The point defect V_Sb⁰ in Ni₃Sb (space group Pm-3n) (32-atom cell) was studied in PBEsol (remark: doubtful: the average over energy may be far from the value at the Fermi level itself, and can even change the other way), where its electronic density of states near the Fermi level (within about 0.4 eV) equals 1.439 states/eV per atom.
Within HSE06, Rh₄PtAl₅ (space group P4/mmm) is found to have an electronic density of states near the Fermi level (within about 0.4 eV) of 0.220 states/eV per atom.
Within PBEsol, the point defect Mo_Ti in TiRu₃RhAl₃ (space group P4mm) (1 in 4) is found to have an electronic density of states near the Fermi level (within about 0.4 eV) of 0.580 states/eV per atom.
The point defect Pd_Ni (site 2 of 2) in TiNi₃Si₈ (space group R-3m) (1 in 12) was studied in PBEsol, where its electronic density of states near the Fermi level (within about 0.4 eV) equals 0.401 states/eV per atom.
Y₂Sc₂Ag₃Hg₅ (space group P1) was studied in r²SCAN, where its electronic density of states near the Fermi level (within about 0.4 eV) equals 0.584 states/eV per atom.
Within optB88-vdW, a neutral Ag vacancy (site 2 of 3) in Ca2Ag4Zn3Al (space group P-4m2) (30-atom cell) (remark: doubtful) is found to have an electronic density of states near the Fermi level (within about 0.4 eV) of 0.433 states/eV per atom.
Within v2-sregTM, the point defect S_C in Sc₃C₂ (space group P-3m1) (1 in 14) is found to have an electronic density of states near the Fermi level (within about 0.4 eV) of 0.445 states/eV per atom.
The point defect P_N (next to 6 Mo) in Ti₂Mo₆CN₃ (space group C2) (1 in 9) was studied in OFR2, where its electronic density of states near the Fermi level (within about 0.4 eV) equals 0.506 states/eV per atom.
Within HSE06, the point defect Fe_Ir in Ba₂IrO₆ (space group P6₃mc) (1 in 4) is found to have an electronic density of states near the Fermi level (within about 0.4 eV) of 0.212 states/eV per atom, a near-E_F spin polarization of -35.13 %, a net μ_spin per cell of 5.261 μB and a largest single-site spin moment (m_max) of 2.236 μB.
The point defect Al_Ga in CaRh₂GaSi (space group I4mm) (1 in 5) was studied in r²SCAN, where its electronic density of states near the Fermi level (within about 0.4 eV) equals 0.380 states/eV per atom.
La9Co2Sn3 (space group P-3m1) was studied in vdW-DF3-opt1, where its electronic density of states near the Fermi level (within about 0.4 eV) equals 0.881 states/eV per atom.
Within rMS-RPBEl, LiAg₃Ru₂O₆ (space group C2/m) is found to have an electronic density of states near the Fermi level (within about 0.4 eV) of 0.256 states/eV per atom, a near-E_F spin polarization of -84.54 % and a largest single-site spin moment (m_max) of 1.485 μB.